{"compound": "Ni₃Cu₂Ga(010) surface", "space_group": "#65", "system": "thickness t = 10.9 Å", "method": "r²SCAN", "mean distance to the nearest neighbour [Å]": 2.438, "distance between the film's outermost nuclei [Å]": 9.126, "shortest distance between two atoms [Å]": 2.397}